Calculated properties

| formula | functional | remark | result |
|---|---|---|---|
| lone Mo adatom on 3% biaxially compressed Al(111) | transition-state theory on PBEsol | not checked against measurements; the adatom is metastable, as it's lower once it enters or rearranges the surface; functionals disagree on its spin; the prefactor is assumed, and may be tenfold off | exchange rate per path with a surface atom at 25 °C 0.0027 s⁻¹; exchange rate per path with a surface atom at 100 °C 4.1 s⁻¹; exchange rate per path with a surface atom at 250 °C 19000 s⁻¹; exchange rate per path with a surface atom at 400 °C 2.2e+06 s⁻¹ |
| Pd/Cu(100) (single adatom) | transition-state theory on PBEsol with r2SCAN+rVV10's prefactor | the same calculation in r2SCAN+rVV10 missed its lab check on barriers; the prefactor is assumed, and may be tenfold off | exchange rate per path with a surface atom at 25 °C 0.00036 s⁻¹; exchange rate per path with a surface atom at 100 °C 0.57 s⁻¹; exchange rate per path with a surface atom at 250 °C 2500 s⁻¹; exchange rate per path with a surface atom at 400 °C 270000 s⁻¹ |
| a single Rh adatom on Au(100) | transition-state theory on r2SCAN+rVV10 | this method missed its lab check on barriers; the adatom is metastable, as it's lower once it enters or rearranges the surface; functionals disagree on its spin; the prefactor is assumed, and may be tenfold off | exchange rate per path with a surface atom at 25 °C 5.4e+07 s⁻¹; exchange rate per path with a surface atom at 100 °C 5e+08 s⁻¹; exchange rate per path with a surface atom at 250 °C 6.4e+09 s⁻¹; exchange rate per path with a surface atom at 400 °C 2.6e+10 s⁻¹ |
| single tungsten adatom on Mo(110) whose surface layer is a quarter Ga | transition-state theory on RPBE with r2SCAN+rVV10's prefactor | not checked against measurements; the added element's arrangement is assumed; the prefactor is assumed, and may be tenfold off | exchange rate per path with a surface atom at 25 °C 4.8e-06 s⁻¹; exchange rate per path with a surface atom at 100 °C 0.016 s⁻¹; exchange rate per path with a surface atom at 250 °C 160 s⁻¹; exchange rate per path with a surface atom at 400 °C 27000 s⁻¹ |
| Ni/Pt(100) (single adatom) | transition-state theory on r2SCAN+rVV10 | this method missed its lab check on barriers; the prefactor is assumed, and may be tenfold off | exchange rate per path with a surface atom at 25 °C 22 s⁻¹; exchange rate per path with a surface atom at 100 °C 4100 s⁻¹; exchange rate per path with a surface atom at 250 °C 1.5e+06 s⁻¹; exchange rate per path with a surface atom at 400 °C 4.1e+07 s⁻¹ |
| Mn/Pd(100) (single adatom) | transition-state theory on RPBE with PBEsol's prefactor | the same calculation in r2SCAN+rVV10 missed its lab check on barriers; the slab's magnetism may be an artefact; the prefactor is assumed, and may be tenfold off | exchange rate per path with a surface atom at 25 °C 83 s⁻¹; exchange rate per path with a surface atom at 100 °C 11000 s⁻¹; exchange rate per path with a surface atom at 250 °C 3.2e+06 s⁻¹; exchange rate per path with a surface atom at 400 °C 7.2e+07 s⁻¹ |
| Al/Ni(100) (single adatom) | transition-state theory on r2SCAN+rVV10 with RPBE's prefactor | this method missed its lab check on barriers; the prefactor is assumed, and may be tenfold off | exchange rate per path with a surface atom at 25 °C 3.2e-07 s⁻¹; exchange rate per path with a surface atom at 100 °C 0.0025 s⁻¹; exchange rate per path with a surface atom at 250 °C 67 s⁻¹; exchange rate per path with a surface atom at 400 °C 19000 s⁻¹ |
| Pd/Ir(100) (single adatom) | transition-state theory on PBEsol with r2SCAN+rVV10's prefactor | the same calculation in r2SCAN+rVV10 missed its lab check on barriers; the prefactor is assumed, and may be tenfold off | exchange rate per path with a surface atom at 25 °C 6.9e-15 s⁻¹; exchange rate per path with a surface atom at 100 °C 1.5e-09 s⁻¹; exchange rate per path with a surface atom at 250 °C 0.0019 s⁻¹; exchange rate per path with a surface atom at 400 °C 4.6 s⁻¹ |
| Ta/W(100) (single adatom) | transition-state theory on PBEsol with r2SCAN+rVV10's prefactor | the same calculation in r2SCAN+rVV10 missed its lab check on barriers; the prefactor is assumed, and may be tenfold off | exchange rate per path with a surface atom at 25 °C 1.2e-21 s⁻¹; exchange rate per path with a surface atom at 100 °C 6.2e-15 s⁻¹; exchange rate per path with a surface atom at 250 °C 2.7e-07 s⁻¹; exchange rate per path with a surface atom at 400 °C 0.0047 s⁻¹ |
| a single Co adatom on Mg(0001) | transition-state theory on PBEsol with r2SCAN+rVV10's prefactor | the same calculation in r2SCAN+rVV10 missed its lab check on barriers; the prefactor is assumed, and may be tenfold off; only a scale, as the barrier is under 3 kT | exchange rate per path with a surface atom at 250 °C 1.5e+11 s⁻¹; exchange rate per path with a surface atom at 400 °C 2.8e+11 s⁻¹ |